First-principles data

6-coordinate surface site on α-AlF₃(011̄2), reaction Al(CH3COO)2* + F* + CH3COOH(g) → Al(CH3COO)3* + HF(g) at a top Al atom (originally bonded to 6 F), in-plane supercell area: 1.92 nm2 by HSE06-D3(BJ)//r2SCAN+rVV10 (remark: not checked against measurements; a state may be metastable) → reaction energy of the ligand's uptake 0.21 eV
HfF₄(100) + 1 HfF₄ unit, reaction Hf(OCH3)2* + F* + Si(CH3)3(OCH3)(g) → Hf(OCH3)3* + SiF(CH3)3(g) at the added Hf atom (originally bonded to 6 F), in-plane supercell area: 1.52 nm2 by r2SCAN+rVV10 (remark: not checked against measurements) → reaction energy of the ligand's uptake -0.36 eV
amorphous SiO2 with 1.4 free OH per nm², reaction Si(acnac)* + Hacnac(g) → Si(acnac)2* + H* (on O) (acnac = 4-iminopent-2-en-2-olate) at a top Si atom (originally bonded to 4 O), 1.45 nm² cell by r2SCAN+rVV10 (remark: not checked against measurements; a state may be metastable; another Si also takes a fifth neighbour, which the equation doesn't show; one patch of a glass that a learned potential made; the site is in a strained three-membered ring; the surface is metastable, as it has a lower form) → reaction energy of the ligand's uptake -0.62 eV